DFT results

| Crystal | Space group | System | Functional | Energy relative to the unstrained cell [meV/atom] | Uniaxial stress, positive in tension [GPa] |
|---|---|---|---|---|---|
| TiIr3O8 | No. 12 | +1.2% uniaxial strain along [010] | SevenNet-l3i5 (machine-learned potential) | 1.427 | 3.536 |